First-principles data

With WC, we obtain for ordered Ta0.25Nb0.75Ru3 (Im-3m) a calculated Eg of 0.0 eV. Calculations on vanadium on the zirconium site in zirconium telluride (ZrTe) (P-6m2) (1 in 18) with MACE-MPA-0 (machine-learned potential) yield a substitution energy of 2.2 eV. With r2SCAN meta-GGA, we obtain for Na2CdBrCl3 (Amm2) a volume of 26 A^3/atom. With EAM (force field), we obtain for ZrPtNiPd3 (R3m) a volume of 16 A^3/atom. Calculations on tin on the indium site (Sn(In)) (next to 2 P and 2 Sb) in In2Ga3P2Sb3 (Cm) (1 in 6) with HSE06 hybrid DFT (remark: doubtful: it includes the strain energy of another functional's geometry) yield a substitution energy of 1.3 eV. With vdW-DF-cx, we obtain for intermetallic Ba5Sr4Mg (P4/mmm) a mean density of states in a window of roughly ±0.2 eV centred on EF of 1.247 states/eV per atom. Calculations on copper on the ruthenium site (Cu(Ru)) (site 4 of 10) in intermetallic MoRu5Co (P3m1) (10% Cu) with GGA-PBEsol yield a lattice parameter along the a axis of 2.679 angstrom, a c of 29.56 angstrom, a ⟨d⟩ from the doped site to its 12 NNs of 2.656 angstrom and a change in average atomic volume of -0.688 %. Calculations on Fe6Ga4Si3Ge5 (Amm2) with optPBE-vdW (remark: doubtful: it includes the strain energy of another functional's geometry) yield a Fe3Ga2Si4–Fe3Ga2Ge4 mixing energy (Cmcm endmembers as reference) of 13.56 meV per atom. Calculations on antimony on the silicon site (Sb(Si)) (site 2 of 2) in LuSi2NbO8 (I-4) (1 in 8) with DFT-LDA (remark: doubtful) yield a total magnetization of the cell of 0.000 μ_B and a maximum atom-resolved spin moment of 0.000 μ_B. With GGA-PBEsol, we obtain for a neutral As-on-Pt antisite (4-fold site) in BaPt2As2 (I4/mmm) (30-atom cell, from the pure elements) an E_f of 0.4 eV. Calculations on Ge substituting for Si in IrPtSi (F-43m) (1 in 8) with vdW-DF3-opt1 (remark: doubtful: it includes the strain energy of another functional's geometry) yield a substitution energy of 1.3 eV. Calculations on sodium thorium fluoride (Na2ThF6) (P321) with HSE06 hybrid DFT yield a calculated maximum bandgap in the neighbourhood of the Fermi energy of 9.068 eV and a calculated electronic gap between occupied and empty levels of 9.068 eV. With PET-OMat-S+D3(BJ) (machine-learned potential), we obtain for Mg2BeS2Se (I4mm) a volume of 17 A^3/atom. Calculations on the (110) surface of tin manganese telluride (Sn2MnTe4) (C2/m) (11.7 Å film) with HSE06 hybrid DFT (remark: doubtful: it includes the strain energy of another functional's geometry) yield a surface energy γ of 0.3 J m-2. With HSE06 hybrid DFT, we obtain for the (10-10) surface of Zr3Ir2AuAl3 (P-62m) (18.9 Å film) (remark: doubtful: it includes the strain energy of another functional's geometry) a surface energy γ of 2.3 J m-2. With GGA-PBEsol, we obtain for tin on the antimony site (Sn(Sb)) in Nb3Sb2Te5 (I-43m) (1 in 8) (remark: doubtful) a substitution energy of 0.6 eV.